Simulation summary

* tetragonal Ag2ZnGeSe4 [I-4], Se-site As, 1-in-16 replacement: HSE06 hybrid DFT substitution energy 1.57 eV
* orthorhombic perovskite ZnGeO3, Zn-site As, 1-in-8 replacement: DFT-LDA (remark: doubtful: it includes the strain energy of another functional's geometry) substitution energy 3.53 eV
* Mg3Pt4Zn [C2/m], In substituting for Zn, 1 in 4: SCAN+rVV10 (remark: doubtful: it includes the strain energy of another functional's geometry) substitution energy 0.08 eV
* 3R beta-CuCNS [R3m], W substituting for Cu, 1 in 8: AM05 (remark: doubtful: it includes the strain energy of another functional's geometry) substitution energy 4.50 eV
* AgP2VS6, P-site Mg in a sheet, 1-in-4 replacement: HSE06 hybrid DFT (remark: not the ground state) substitution energy 1.30 eV
* tetragonal Na5BrI4 [I4/mmm], I-site S (site 2 of 2), 1-in-12 replacement: GAM (remark: doubtful: it includes the strain energy of another functional's geometry) substitution energy 2.41 eV
* triclinic LuAlNb2O8 [P1], Nb-site Ta (6-fold site), 1-in-6 replacement: r2SCAN meta-GGA substitution energy -0.64 eV
* β-PbO2 [P42/mnm], Pb-site Sr, 1-in-8 replacement: MS0 (remark: doubtful: it includes the strain energy of another functional's geometry) substitution energy -0.80 eV
* cubic UNi4In [F-43m], In-site Cd, 1-in-4 replacement: r2SCAN meta-GGA (remark: doubtful: it includes the strain energy of another functional's geometry) substitution energy 0.17 eV
* Cu3NbS2Te2 [Cmm2], Se substituting for S, 1 in 8: DFT (PBEsol) substitution energy 0.29 eV
* scheelite-type BaMoO4 [I41/a], Mo-site W, 1-in-4 replacement: vdW-DF3-opt1 substitution energy -0.68 eV
* tetragonal NaMgAsO4 [I-4], As-site Mo, 1-in-5 replacement: r2SCAN+rVV10 substitution energy -0.55 eV